formula	system	theory	remark	one third of the trace of the 177Hf hyperfine tensor A, atom with the most spin, charge state +1 [MHz]
O vacancy near the amorphous HfO2/amorphous Al2O3 interface	3-coordinated site (all Hf) in amorphous HfO2, 1.9 Å away from interface 1	HSE06	one site in one model; this method missed its lab check	185.9